First-principles data

With r²SCAN+rVV10, we obtain for the reaction Si(OiPr)3* + iPrOH(g) → Si(OiPr)4* + H* (on O) at a top Si atom (originally bonded to 4 O) on a-SiO2 with free OH at 1.4 per nm² (surface area of 1.45 nm² per cell) (remark: not checked against measurements; a state may be metastable; another Si also takes a fifth neighbour, which the equation doesn't show; one patch of a glass that a learned potential made; the site is in a strained three-membered ring; the surface is metastable, as it has a lower form) an energy of reaction for ligand uptake of -0.35 eV.